the reaction Mo(acac)3* → Mo(CH3C(O)CC(CH3)O)(acac)2* + H* on Mo(110) precovered with 11.4 Si per nm², 1.75 nm² cell, acac: acetylacetonate / optB88-vdW//rev-vdW-DF2 (remark: the same calculation in rev-vdW-DF2 missed its lab check on clean surfaces' barriers; the clean surface was searched harder than the layer; it binds differently on the clean surface) / energy of the transition state less that on the clean surface, both relative to the gas 4.88 eV
reaction Ir(MeCp)(chd)* → Ir(cyclo[C(CH2)CHCHCHCH])(chd)* + H* on Ir(111) precovered with 5.6 CO per nm², 1.61 nm² cell, chd: 1,3-cyclohexadiene / r2SCAN+rVV10//rev-vdW-DF2 (remark: the same calculation in rev-vdW-DF2 missed its lab check on clean surfaces' barriers; it binds differently on the clean surface) / energy of the transition state less that on the clean surface, both relative to the gas 0.24 eV